Computed values

DFT-r2SCAN run on IrO2 (P42/mnm), rutile-type structure, in shear on (010) along [001], other stresses relaxed (remark: this method missed its lab check; another distortion may set in much earlier; run without spin, though a magnetic state lies lower at the highest stress) finished: ratio of the ideal strength to the shear modulus = 0.338